First-principles data

When MnCu4Al5 (space group P4/mmm, tetragonal) ((100) plane strained biaxially by -2.25%, remaining dimensions unchanged) is calculated with GGA-PBEsol, the DOS spin polarization near EF is -39.87 %, the largest single-site spin moment (m_max) is 1.045 μ_B and the ⟨σ∥⟩ (tension positive) is -7.638 GPa. When CaAu3Ni2 (space group P6/mmm, hexagonal) is calculated with r2SCAN+rVV10, the DOS spin polarization near EF is -43.06 % and the largest single-site spin moment (m_max) is 0.287 μ_B. We ran GGA-PBEsol on TiMnCo6 (space group P4/mmm, tetragonal) (remark: doubtful) and found that its DOS spin polarization near EF is -29.50 %. We ran TM on TlPrS2 (space group R-3m, rhombohedral) (in the KPrS2 lattice) and found that its DOS spin polarization near EF is 100 % and its largest single-site spin moment (m_max) is 1.918 μ_B. We ran TM on LiPrS2 (space group R-3m, rhombohedral) and found that its DOS spin polarization near EF is 100 % and its largest single-site spin moment (m_max) is 1.909 μ_B. We ran GGA-PBEsol on MnCo2Al (space group P42/mmc, tetragonal) and found that its DOS spin polarization near EF is 67.99 %, its largest single-site spin moment (m_max) is 2.653 μ_B and its energy relative to the Fm-3m ordering is 47.74 meV per atom. When MnAu6Ag2 (space group C2/m, monoclinic) (-2.4% biaxial strain parallel to (100)) is calculated with HSE (remark: doubtful), the DOS spin polarization near EF is 4.99 %. When Fe3Pt2Pd5 (space group P4/mmm) (on the lattice of Fe3Pt2Ni5) is calculated with r²SCAN, the DOS spin polarization near EF is -37.38 % and the largest single-site spin moment (m_max) is 3.045 μ_B. When Gd2Pd6In (space group P-3m1, trigonal) is calculated with EV93, the DOS spin polarization near EF is -0.18 % and the largest single-site spin moment (m_max) is 6.791 μ_B. We ran r²SCAN on NbCu7 (space group Fm-3m, cubic) (+0.8% biaxial strain parallel to (001)) and found that its DOS spin polarization near EF is 36.80 %. When CoAu7 (space group Fm-3m, cubic) is calculated with GGA-PBEsol (remark: not the ground state), the DOS spin polarization near EF is -57.40 % and the largest single-site spin moment (m_max) is 1.818 μ_B. We ran GGA-PBEsol on NiPtBi2O8 (space group P2/m) and found that its DOS spin polarization near EF is -10.61 % and its largest single-site spin moment (m_max) is 0.804 μ_B. When MoPt2Se4Te2 (space group Cm, monoclinic) is calculated with rev-vdW-DF2, the DOS spin polarization near EF is -7.59 % and the largest single-site spin moment (m_max) is 0.613 μ_B. We ran GGA-PBEsol on Sc2Co3Fe (space group P63/mmc, hexagonal) and found that its DOS spin polarization near EF is -29.24 %, its G_Hill is 56.30 GPa, its VRH Young's modulus is 149.6 GPa, its single-crystal elastic constant C11 is 225.0 GPa, its single-crystal elastic constant C12 is 114.8 GPa and its single-crystal elastic constant C13 is 94.14 GPa. When Ru3CoAgAl4 (space group Fmm2, orthorhombic) (+3.6% biaxial strain parallel to (001)) is calculated with HSE, the DOS spin polarization near EF is -18.95 % and the largest single-site spin moment (m_max) is 2.372 μ_B. We ran LDA on Mg2Sc2Co (space group I4/mmm, tetragonal) (at 8 GPa) and found that its DOS spin polarization near EF is 0.66 % and its largest single-site spin moment (m_max) is 0.241 μ_B.